{"formula": "m-hafnium dioxide", "case": "S_{O}-S_{O} associate", "xc": "DFT-HSE06", "remark": "a level of S_O–S_O may be missing", "binding energy (positive if they attract) (Fermi level at mid-gap) [eV]": 0.50, "binding energy (positive if they attract) (Fermi level at the conduction band's bottom) [eV]": 0.46, "binding energy (positive if they attract) (between neutral defects) [eV]": 0.50}
{"formula": "wurtzite aluminum nitride", "case": "Ca_{Al}-Zr_{Al} associate", "xc": "DFT-HSE06", "binding energy (positive if they attract) (Fermi level at the valence band's top) [eV]": -0.11, "binding energy (positive if they attract) (Fermi level at mid-gap) [eV]": 0.61, "binding energy (positive if they attract) (Fermi level at the conduction band's bottom) [eV]": -0.24, "binding energy (positive if they attract) (between neutral defects) [eV]": 4.18}